Calculated properties

| crystal | system | functional | remark | result |
|---|---|---|---|---|
| the aqueous cleavage of the Si-O bond of SiF3-OSiF3 (a cluster model of SiO2) by H3PO4 | 3 further explicit waters, etchant at 1 mol/L, associative path | ωB97M-V/C-PCM//B3LYP-D4 | this method missed its lab check | Gibbs free energy of the reactant complex relative to the separated reactants at 25 °C 15.2 kJ mol⁻¹; Gibbs free energy of the first transition state (Si-O bond formation and H transfer) relative to the separated reactants at 25 °C 18.1 kJ mol⁻¹; free energy of intermediate 1 (adduct) at 25 °C with respect to the separated reactants 11.8 kJ mol⁻¹; relative free energy of TS2 at 25 °C (Si-O bond formation, separated reactants taken as zero) 26.6 kJ mol⁻¹; ΔG(IM2) relative to isolated reactants (adduct, T = 25 °C) 0.9 kJ mol⁻¹; TS3 free energy relative to infinitely separated reactants (Si–O scission with 2 H transfers, T = 25 °C) 36.5 kJ mol⁻¹ |
| aqueous cleavage of the Ti-O bond of Ti(OSiH₃)₂(OH)-OSiH₃ (a cluster model of a silicate of Ti) by water | +3 explicit H2O, pure H2O, hydrolysis | LC-ωPBE-D3(BJ)/SMD//B3LYP-D4 | this method missed its lab check; includes the metal's uptake of water; the metal may hold too few waters; forms with a further bridge, which can be much lower, were left out | Gibbs free energy of the reactant complex relative to the separated reactants at 25 °C 23.0 kJ mol⁻¹; ΔG(separated reactants → TS) at 25 °C for Ti–O rupture 52.1 kJ mol⁻¹; ΔG of the product complex vs. separated reactants (25 °C) 34.6 kJ mol⁻¹ |
| the aqueous cleavage of the Si-Ge bond of Si(GeH3)3-GeH3 (a cluster model of SiGe) by OH⁻ with N(CH3)4⁺ | 3 further explicit waters, etchant at 1 mol/L, its parts already together, associative path | LC-ωPBE-D3(BJ)/SMD//B3LYP-D4 | this method missed its lab check | Gibbs free energy of the reactant complex relative to the separated reactants at 25 °C 24.2 kJ mol⁻¹; Gibbs free energy of the first transition state (Si-O bond formation) relative to the separated reactants at 25 °C 50.7 kJ mol⁻¹; free energy of intermediate 1 (adduct) at 25 °C with respect to the separated reactants 46.1 kJ mol⁻¹; relative free energy of the bond-cleaved second intermediate bearing a new group on its center (25 °C, sum of isolated reactants set to zero) 40.6 kJ mol⁻¹; free energy of the H-transfer transition state TS3 relative to the isolated reactants at 25 °C 42.7 kJ mol⁻¹; ΔG of the product complex vs. separated reactants (25 °C) -34.1 kJ mol⁻¹ |
| the aqueous oxidation of the Si-Si bond of Si(SiH3)2F-SiH3 (a cluster model of silicon) by H2O2 with NH3 | 3 further explicit waters, etchant at 1 mol/L, its parts already together, multistep oxidation | ωB97M-V/C-PCM//B3LYP-D4 | this method missed its lab check | Gibbs free energy of the reactant complex relative to the separated reactants at 25 °C 27.5 kJ mol⁻¹; Gibbs free energy of the intermediate (adduct) relative to the separated reactants at 25 °C 7.5 kJ mol⁻¹; Gibbs free energy change from the separate reactants to transition state 2 (Si–O bond formation, Si–Si and O–O bond rupture, H transfer) at 25 °C 37.9 kJ mol⁻¹; ΔG of the product complex vs. separated reactants (25 °C) -497.3 kJ mol⁻¹ |
| Si–O bond-breaking reaction of the HF₂⁻ anion with the silylated oxide or low-κ film model cluster Si(OH)₃-OSi(CH₃)₃ in water | associative pathway, 3 additional explicit waters, etchant concentration 1 mol/L | ωB97M-V/C-PCM//B3LYP-D4 | this method missed its lab check | Gibbs free energy of the reactant complex relative to the separated reactants at 25 °C 6.9 kJ mol⁻¹; Gibbs free energy of the first transition state (Si-F bond formation and H transfer) relative to the separated reactants at 25 °C 91.3 kJ mol⁻¹; Gibbs free energy of the intermediate (adduct) relative to the separated reactants at 25 °C 47.7 kJ mol⁻¹; ΔG of the product complex vs. separated reactants (25 °C) 12.9 kJ mol⁻¹ |
| aqueous-phase Si–H scission of SiH₃-H by the NH₂O⁻ ion | associative pathway, 3 additional explicit waters, etchant concentration 1 mol/L | DLPNO-CCSD(T)/CBS//B3LYP-D4 plus ωB97M-V/SMD solvation | this method missed its lab check | Gibbs free energy of the reactant complex relative to the separated reactants at 25 °C 27.1 kJ mol⁻¹; Gibbs free energy of the first transition state (Si-O bond formation and H transfer) relative to the separated reactants at 25 °C 45.3 kJ mol⁻¹; Gibbs free energy of the intermediate (adduct) relative to the separated reactants at 25 °C 8.3 kJ mol⁻¹; ΔG(TS2, Si–H cleavage + H transfer) vs. separated reactants at 25 °C 76.7 kJ mol⁻¹; ΔG of the product complex vs. separated reactants (25 °C) -65.2 kJ mol⁻¹ |
| In–O bond cleavage in In(OH)₂(H₂O)-OIn(OH)₂(H₂O) (a cluster model of In₂O₃) by Cl⁻ in aqueous solution | microsolvated by 3 extra waters, 1 mol/L etchant, metal binds the entering ligand first | ωB97M-V/C-PCM//B3LYP-D4 | this method missed its lab check; includes the metal's uptake of water; the metal may hold too few waters; forms with a further bridge, which can be much lower, were left out | Gibbs free energy of the reactant complex relative to the separated reactants at 25 °C -60.4 kJ mol⁻¹; Gibbs free energy of the first transition state (In-Cl bond formation) relative to the separated reactants at 25 °C -52.8 kJ mol⁻¹; intermediate free energy referenced to the free reactants (bond not yet broken, entering group other than water bonded to the metal, 25 °C) -87.4 kJ mol⁻¹; Gibbs free energy of TS2 (In–O bond cleavage) relative to the separated reactants at 25 °C -46.2 kJ mol⁻¹ |
| the aqueous oxidation of the Si-Si bond of SiH2-SiH2 in the ring SiH2(SiH2)5 (a cluster model of amorphous silicon) by peracetic acid | 3 further explicit waters, etchant at 1 mol/L, one-step oxidation | r2SCAN-D4/SMD//B3LYP-D4 | this method missed its lab check | Gibbs free energy of the reactant complex relative to the separated reactants at 25 °C 28.8 kJ mol⁻¹; transition-state Gibbs free energy relative to separated reactants, formation of 2 Si-O bonds with Si-Si and O-O cleavage and 4 H transfers at 25 °C 75.2 kJ mol⁻¹; ΔG of the product complex vs. separated reactants (25 °C) -437.6 kJ mol⁻¹ |
| aqueous-phase Si–Sb bond cleavage of SiF₃–SbH₂ by the OH⁻ anion (cluster model of Si doped with Sb) | associative pathway, 3 additional explicit waters, etchant concentration 1 mol/L | ωB97M-V/C-PCM//B3LYP-D4 | this method missed its lab check | Gibbs free energy of the reactant complex relative to the separated reactants at 25 °C 44.3 kJ mol⁻¹; free energy of intermediate 1 (adduct) at 25 °C with respect to the separated reactants -77.1 kJ mol⁻¹; Gibbs free energy of TS2 (Si–Sb bond cleavage) relative to the separated reactants at 25 °C -57.2 kJ mol⁻¹; relative free energy of the bond-cleaved second intermediate bearing a new group on its center (25 °C, sum of isolated reactants set to zero) -77.8 kJ mol⁻¹; relative free energy ΔG of the bond-cleaved intermediate Int3 bearing a new group on the centre at 25 °C (separated reactants taken as zero) -59.4 kJ mol⁻¹; free energy of the H-transfer transition state TS4 relative to the isolated reactants at 25 °C -49.4 kJ mol⁻¹ |
| aqueous cleavage of the Si-O bond of Si(OH)3-OB(OH)3⁻ (a cluster model of borosilicate glass) by F⁻ with NH4⁺ | associative mechanism, 3 additional explicit waters, preformed etchant complex at 1 mol/L | PBE0-D3(BJ)/SMD//B3LYP-D4 | this method missed its lab check | Gibbs free energy of the reactant complex relative to the separated reactants at 25 °C -2.6 kJ mol⁻¹; Gibbs free energy of the first transition state (Si-F bond formation) relative to the separated reactants at 25 °C 49.8 kJ mol⁻¹; free energy of intermediate 1 (adduct) at 25 °C with respect to the separated reactants 38.2 kJ mol⁻¹; ΔG(IM2) relative to isolated reactants (adduct, T = 25 °C) 40.0 kJ mol⁻¹; ΔG(TS3, Si–O cleavage) vs. separated reactants at 25 °C 47.3 kJ mol⁻¹; ΔG of the product complex vs. separated reactants (25 °C) 21.8 kJ mol⁻¹ |
| the aqueous cleavage of the Si-O bond of Si(CH3)2-O in the ring Si(CH3)2O(SiH2O)2 (a cluster model of a low-k organosilicate) by HF with H3O⁺ | 3 further explicit waters, etchant at 1 mol/L, its parts already together, direct path with no adduct | PBE0-D3(BJ)/SMD//B3LYP-D4 | this method missed its lab check | Gibbs free energy of the reactant complex relative to the separated reactants at 25 °C 30.6 kJ mol⁻¹; free energy of activation for Si–F bond formation with Si–O bond cleavage and 3 hydrogen transfers at 25 °C, measured from the isolated reactants 88.3 kJ mol⁻¹; ΔG of the product complex vs. separated reactants (25 °C) 0.4 kJ mol⁻¹ |
| breaking of the silicon-silicon bond in Si(SiH₃)₂(OH)-SiH₃ (a molecular model of silicon) by the OH⁻ ion in water | associative pathway, 2 additional explicit waters, etchant concentration 1 mol/L | ωB97M-V/SMD//B3LYP-D4 | this method missed its lab check | Gibbs free energy of the reactant complex relative to the separated reactants at 25 °C -29.5 kJ mol⁻¹; Gibbs free energy of the first transition state (Si-O bond formation and H transfer) relative to the separated reactants at 25 °C 25.0 kJ mol⁻¹; free energy of intermediate 1 (adduct) at 25 °C with respect to the separated reactants 1.6 kJ mol⁻¹; free energy of the second transition state (Si–Si bond breaking) with respect to the isolated reactants at 25 °C 15.2 kJ mol⁻¹; relative free energy of the bond-cleaved second intermediate bearing a new group on its center (25 °C, sum of isolated reactants set to zero) -9.6 kJ mol⁻¹; free energy of the H-transfer transition state TS3 relative to the isolated reactants at 25 °C -5.9 kJ mol⁻¹ |